Simulation summary

- Ge(111), with one H on each top Ge atom, etch step (*Ge)3GeH + NH3(g) → (*Ge)2GeH(NH2) + *GeH (NH3 breaking the Ge-Ge back bond), 1.25 nm² cell: HSE06-D3(BJ)//r2SCAN+rVV10 with a ωB97M-V cluster correction (remark: r2SCAN+rVV10 missed its lab check on barriers) E_a (from the adsorbed state) 2.23 eV, E_TS (relative to separated reactants) 2.08 eV, energy barrier for the reverse reaction 0.87 eV, effective barrier (largest energy rise from an earlier to a later state along the pathway) 2.23 eV
- adsorbate-free buckled-dimer Si(100)-p(2×2) surface, one impact of a neutral 75 eV Ar atom, incident along the normal, aimed at a point 0.1 Å from the highest Si atom, on a line that passes 0.10 Å from Si at the top and 1.82 Å from Si 1.4 Å below the top, slab at 0 K: r2SCAN molecular dynamics (remark: one trajectory, not a mean) largest depth attained by Ar along the inward normal from the uppermost host atom (negative above it) 0.78 Å, r_min(projectile–Si) over the trajectory 1.25 Å, maximum recoil energy of any Si target atom 65.89 eV
- O vacancy close to the interface between Al2O3 and the cation-terminated (001) surface of In0.5Ga0.5As, 5.8 Å into the amorphous Al2O3 from interface 2, the lower cation-terminated (001) face of In0.5Ga0.5As against Al2O3, at a site bonded to 3 Al: HSE06 (remark: one site in one model; a nearby site is lower; a lower state of another sort isn't counted; not converged with the cell's size; a lower structure may be missing; this method missed its lab check) effective correlation energy U for defect charge q = +1 -0.07 eV
- P21/c-phase HfO2 with 6.25% of cation sites La, 3.12% of cation sites Si and 1.56% of O sites vacant to compensate charge, stress-free, one quasi-random Hf29La2SiO63 cell: PBEsol (remark: not checked against measurements) shortest axis of the pseudocubic unit cell 5.150 Å, intermediate edge length of the pseudocubic cell 5.201 Å, maximum pseudocubic lattice parameter 5.313 Å
- hexagonal rhenium diboride [P63/mmc, No. 194], (0001) top surface, current along [11-20], single crystal with fully diffuse surfaces: r2SCAN + a Boltzmann size-effect model (remark: not checked against measurements; its bulk resistivity comes from a calculation that missed its lab check) electrical resistivity at T = 295 K for a square cross-section interconnect line with 5 nm width 44.1 micro-ohm cm, electrical resistivity at T = 295 K for a square cross-section interconnect line with 10 nm width 28.3 micro-ohm cm, electrical resistivity at T = 295 K for a square cross-section interconnect line with 20 nm width 20.2 micro-ohm cm
- ligand substitution in aqueous medium ([Ti(OH)4(H2O)2] + H⁺ + HCO3⁻ ⇄ [Ti(HCO3)(OH)3(H2O)2] + H2O), ligand, in any protonation state: carbonate: ωB97M-V/SMD//B3LYP-D4 with 12 explicit outer waters plus a DLPNO-CCSD(T) correction found without them (remark: not checked against measurements, and ωB97M-V/SMD's mean absolute error on binding constants is 1.8 log units) log K_eq at 25 °C 13.4
- the reaction CH3NH* → CH2NH* + H* on Si/Ti-terminated Ti5Si3(0001): rev-vdW-DF2 (remark: this method missed its lab check; the program warned about an electronic state) E_TS − E_IS, with the adsorbed reactant as initial state 0.80 eV
- hydroxylated monoclinic ZrO2(-111), with 4.5 bridging OH per nm², MoO2Cl2 adsorbed on a full inhibitor layer of (dimethylamino)trimethylsilane (bound by SiMe3(NMe2) + H* → SiC3H9* + C2H7N; 3.0 per nm²), 1.33 nm² cell, gas at 10 Pa: transition-state theory on rev-vdW-DF2//r2SCAN+rVV10 (remark: not checked against measurements; with estimated vibrations) common logarithm of the fraction of sites occupied by the intact molecule at equilibrium at 400 °C, disregarding reactions -11.5
- the gas-phase reaction TiCp2H2 → TiCp2H + H: PBE0-D3(BJ) (remark: not checked against measurements) bond dissociation enthalpy, ΔH_298 210.4 kJ mol⁻¹, reaction entropy at 298 K and 1 bar 118 J/(mol K)
- the reaction Ti(NH2)Cl3* + H* → Ti(NH2)Cl2* + HCl* on N/Ti-terminated TiN(100): r2SCAN+rVV10//rev-vdW-DF2 (remark: the same calculation in rev-vdW-DF2 missed its lab check; freeing the products takes more than this barrier; only an estimate, as no saddle converged; a reactant or product has no intact minimum) reaction barrier referenced to the separately adsorbed reactants 2.31 eV
- AlN in the wurtzite structure, (0001) film at 0% biaxial strain, uniform polarization reversal through the layered hexagonal structure: r2SCAN+rVV10 (remark: not checked against measurements) energy barrier for polarization reversal 434.9 meV per formula unit
- the gas-phase reaction ScCl2(hmds) → ScCl2 + hmds, hmds: bis(trimethylsilyl)amido: PBE0-D3(BJ) (remark: not checked against measurements) bond dissociation enthalpy, ΔH_298 482.8 kJ mol⁻¹, reaction entropy at 298 K and 1 bar 212 J/(mol K)
- the gas-phase dissociative ionization e⁻ + Ni(NH2)2 → Ni(NH2) + NH2⁺ + 2 e⁻: B2GP-PLYP-D3(BJ)//ωB97X-D3(BJ) (remark: not checked against measurements; spin-contaminated; an electronic state is unsure) thermochemical threshold at 0 K 14.88 eV
- hydroxylated monoclinic HfO2 (-111) facet with 2.3 terminal OH and 2.3 μ-OH groups per nm², O atom (in HHfI2O; bonded to H and Hf, and to Hf of the surface) of the adsorbed product of the step O-HfI3* + H2O → O-HfI2(OH)* + HI (earlier: HfI4 binds at O-H and loses I as HI), coverage 0.76 per nm²: r2SCAN ΔSCF on r2SCAN+rVV10 geometries (remark: its lab check passed, but had no case like this; the product may have lower forms) O 1s BE (vs. E_vac of the adsorbate-free surface, one-point calibration to experiment) 536.92 eV, O 1s chemical shift referenced to the substrate's own O 1s line 1.71 eV, O 1s CLS in the initial-state approximation, relative to the substrate peak 0.79 eV, ΔBE_final(O 1s) vs. substrate peak 0.92 eV
- two-atom system of uncharged Fe and Tc in free space, lowest electronic state found, spin-unrestricted: scalar-relativistic r2SCAN ⟨S²⟩ at 2 Å 15.85
- gas-phase reaction Ag(iPr-amd) + H2O → Ag(OH) + HiPr-amd, iPr-amd: N,N'-diisopropylacetamidinato: transition-state theory on PBE0-D3(BJ) (remark: not checked against measurements; the saddle lies below the separated products; the reactants first form a complex; the barrier from the reactants' complex may be much higher) log10 of the rate per molecule in s⁻¹ at a co-reactant partial pressure of 100 Pa and 200 °C 2.0, log10 of the rate per molecule in s⁻¹ at a co-reactant partial pressure of 100 Pa and 300 °C 3.0, log10 of the rate per molecule in s⁻¹ at a co-reactant partial pressure of 100 Pa and 400 °C 3.8
- an isolated pair of neutral H and Fe atoms, lowest electronic state found, relative to the separate atoms: scalar-relativistic Hartree-Fock (remark: not checked against measurements) interaction energy at a separation of 0.25 Å 396.8 eV, interaction energy at a separation of 0.3 Å 261.5 eV, interaction energy at a separation of 0.35 Å 176.9 eV, interaction energy at a separation of 0.4 Å 122.7 eV, interaction energy at a separation of 0.45 Å 87.11 eV, interaction energy at a separation of 0.5 Å 63.30 eV
- amorphous In-Ga-Zn oxide (In:Ga:Zn = 3:1:2), O atom (bonded to 2 In, 1 Ga and 1 Zn at 1.79 to 2.29 Å), defect-free, quenched sample 4: HSE06 on r2SCAN geometries (remark: such values missed their lab check; a learned potential made the glass) electric quadrupole coupling constant C_Q of the O-17 nucleus -3.53 MHz
- gaseous CH3F, name: fluoromethane: binary-encounter-Bethe (BEB) theory on Hartree-Fock orbitals with an ωB97M-V threshold (remark: not checked against measurements) k_ion (Maxwellian electrons, k_BT = 2 eV) 2.5e-17 m³/s, k_ion (Maxwellian electrons, k_BT = 3 eV) 3.1e-16 m³/s, k_ion (Maxwellian electrons, k_BT = 5 eV) 2.9e-15 m³/s, k_ion (Maxwellian electrons, k_BT = 10 eV) 2e-14 m³/s
- Ta(SH)4⁺ + SH⁻ channel in the electron-impact ion-pair dissociation of gas-phase Ta(SH)5: PBE0-D3(BJ)//ωB97X-D3(BJ) (remark: not checked against measurements) thermochemical threshold at 0 K 7.19 eV
- bare W(110), reaction [C2H5O]* + Mo(NtBu)2(NMe2)2 → NMe2* + [C2H5O]Mo(NtBu)2(NMe2) (Mo(NtBu)2(NMe2)2 = bis(tert-butylimido)bis(dimethylamido)molybdenum) at a full inhibitor layer of ethanol (bound by EtOH → C2H5O* + ½ H2; 6.7 per nm²), 1.48 nm² cell: rev-vdW-DF2//r2SCAN+rVV10 (remark: not checked against measurements; a higher saddle may lie on the way; an inhibitor lifts off the surface, over an unknown barrier; from a constrained structure, not a true saddle) apparent activation energy relative to the separated reactants 2.19 eV, activation barrier relative to the adsorbed state 2.90 eV
- 4L-WS2 with the stacking sequence AbA-CaC-AbA-BaB, sites lettered from the bottom, anions in capitals: LDA (remark: not checked against measurements) electrostatic potential offset of layer 2 relative to layer 1 (averaged over each layer's atoms, layers labelled from the bottom) 90.4 mV, electrostatic potential offset of layer 3 relative to layer 2 (averaged over each layer's atoms, layers labelled from the bottom) -78.4 mV, electrostatic potential offset of layer 4 relative to layer 3 (averaged over each layer's atoms, layers labelled from the bottom) -12.9 mV
- Si–O bond cleavage by aqueous F⁻ in the low-k organosilicate cluster model Si(CH3)2F-OSiH3, 3 further explicit waters, etchant at 1 mol/L, associative path: ωB97M-V/SMD//B3LYP-D4 (remark: this method missed its lab check) Gibbs free energy barrier at 25 °C (largest rise from the reactants or any preceding minimum) 72.0 kJ mol⁻¹, base-10 logarithm of the per-bond Eyring rate in s⁻¹ at 25 °C and an etchant concentration of 1 mol L⁻¹ 0.2, log k_2 (Eyring, per bond, k_2 in M⁻¹ s⁻¹, 25 °C, infinite dilution) 0.2
- a-Si3N4 surface at coverages of 4.3 nm⁻² for NH2 and 4.3 nm⁻² for NH, surface N atom (bonded to 2 H and Si, and to W of the adsorbate; level with the adsorbate-free surface's top heavy atom) beside intact adsorbed WF6, coverage 0.86 per nm²: r2SCAN on r2SCAN+rVV10 geometries (remark: one small patch, and a learned potential made the glass; the surface is metastable, as it has a lower form; partly dissociated, with a bond stretched by over 18%) net Bader charge of the nitrogen atom in the ground state -1.54 e, q_Bader(N) with the core hole (hole charge included) -1.42 e